First-principles data

Formula & Symmetry & Case & Method & Remark & Lowest optical phonon at the zone centre (negative if imaginary) [cm⁻¹] \\
\hline
monoclinic BaSr$_{3}$Cu$_{4}$Sb$_{4}$ & C2/m, monoclinic & - & PET-OMat-S (machine-learned potential) & - & 56.46 \\
moncheite (PtTe$_{2}$) & - & - & LDA & - & 103.1 \\
fluorite-type SrCl$_{2}$ & Fm-3m, cubic & -2.4% [110] uniaxial strain & MACE-MPA-0+D3(BJ) (machine-learned potential) & - & 129.3 \\
B20 CrGe & P2$_{1}$3, cubic & - & HSE06 & doubtful & -43.79 \\
rhombohedral LiRhSe$_{2}$ & R3m, rhombohedral & - & PBEsol & - & 153.2 \\
monoclinic SrAsH & P2$_{1}$/m, monoclinic & - & PET-OMAD-S (machine-learned potential) & - & 57.36 \\
hexagonal CeCuGe & P6$_{3}$/mmc, hexagonal & under biaxial strain of +1.6% in the (0001) plane, other dimensions fixed & PET-OMat-S (machine-learned potential) & - & 53.72 \\
tetragonal RbIn$_{4}$ & I4/mmm, tetragonal & - & PET-MAD-S 1.6 (machine-learned potential) & - & 32.89 \\